Al1 As3 In4 P1 Sb1 [P1, triclinic]
functional: PBEsol
mixing enthalpy with respect to I-4 In4AlP4Sb and I-4 In4AlAs4Sb: 0.899 meV/atom